Simulation summary

dissociative attachment of a free electron to an isolated NbF molecule producing Nb and F⁻
functional: ωB97M-V//ωB97X-D3(BJ)
remark: not checked against measurements
thermochemical threshold at 0 K: 2.54 eV

the gas-phase dissociative ionization e⁻ + MoCl2(CO)2 → MoCl2(CO) + CO⁺ + 2 e⁻
functional: PBE0-D3(BJ)//ωB97X-D3(BJ)
remark: not checked against measurements; a ground state's spin is unsure
thermochemical threshold at 0 K: 15.89 eV